r²SCAN+U gives CrAlO3 in R3c a rigidity modulus of 141 GPa and a Young's modulus (Y) of 355 GPa.

r²SCAN+rVV10 predicts that SnCu5Th in Pnma has a computed band-gap energy of 0.00 eV.

r²SCAN predicts that the (100) surface of Tl2AgAuGe2Te6 in C2/c has an E_vac − E_VBM of 4.72 eV.

HSE06+D3 predicts that CdAg2GeTe4 in I-42m has a cell volume per atom of 30.6 Å³/atom.